Calculated properties

scalar-relativistic LDA gives the Ni + Rb system (two neutral atoms in free space) (lowest electronic state found, head-on collision, by centre-of-mass energy) (remark: not checked against measurements) an apsis of the collision at 1 eV of 1.695 angstrom, an apsis of the collision at 3 eV of 1.604 angstrom, an apsis of the collision at 10 eV of 1.441 angstrom, an apsis of the collision at 30 eV of 1.245 angstrom, an apsis of the collision at 100 eV of 1.005 angstrom and an apsis of the collision at 300 eV of 0.798 angstrom.
scalar-relativistic Hartree-Fock predicts that the Rh + Pb system (two neutral atoms in free space) (lowest electronic state found, head-on collision, by centre-of-mass energy) (remark: not checked against measurements) has an apsis of the collision at 1000 eV of 0.756 angstrom and an apsis of the collision at 3000 eV of 0.554 angstrom.
scalar-relativistic ωB97M-V gives an isolated pair of neutral Cs and Bi atoms (lowest electronic state found, head-on collision, by centre-of-mass energy) (remark: not checked against measurements) an apsis of the collision at 300 eV of 1.072 angstrom, an apsis of the collision at 1000 eV of 0.799 angstrom and an apsis of the collision at 3000 eV of 0.584 angstrom.
scalar-relativistic CCSD(T) gives the Na + Zn system (two neutral atoms in free space) (lowest electronic state found, head-on collision, by centre-of-mass energy) (remark: not checked against measurements) an apsis of the collision at 1 eV of 2.197 angstrom, an apsis of the collision at 3 eV of 1.836 angstrom, an apsis of the collision at 10 eV of 1.430 angstrom, an apsis of the collision at 30 eV of 1.132 angstrom, an apsis of the collision at 100 eV of 0.873 angstrom and an apsis of the collision at 300 eV of 0.647 angstrom.
scalar-relativistic MP2 predicts that the H + Sb system (two neutral atoms in free space) (lowest electronic state found, head-on collision, by centre-of-mass energy) (remark: not checked against measurements) has an apsis of the collision at 1000 eV of 0.204 angstrom and an apsis of the collision at 3000 eV of 0.109 angstrom.
scalar-relativistic Hartree-Fock predicts that an isolated pair of neutral H and K atoms (lowest electronic state found, head-on collision, by centre-of-mass energy) (remark: not checked against measurements) has an apsis of the collision at 1000 eV of 0.1304 angstrom and an apsis of the collision at 3000 eV of 0.0615 angstrom.
scalar-relativistic r²SCAN predicts that an isolated pair of neutral He and Xe atoms (lowest electronic state found, head-on collision, by centre-of-mass energy) (remark: this method missed its lab check on noble gases' repulsion below 80 eV) has an apsis of the collision at 1 eV of 2.162 angstrom, an apsis of the collision at 3 eV of 1.814 angstrom, an apsis of the collision at 10 eV of 1.405 angstrom, an apsis of the collision at 30 eV of 1.030 angstrom, an apsis of the collision at 100 eV of 0.717 angstrom and an apsis of the collision at 300 eV of 0.4851 angstrom.
scalar-relativistic MP2 gives the Cr + Cs system (two neutral atoms in free space) (lowest electronic state found, head-on collision, by centre-of-mass energy) (remark: not checked against measurements) an apsis of the collision at 10 eV of 1.734 angstrom, an apsis of the collision at 100 eV of 1.128 angstrom, an apsis of the collision at 1000 eV of 0.619 angstrom and an apsis of the collision at 3000 eV of 0.4416 angstrom.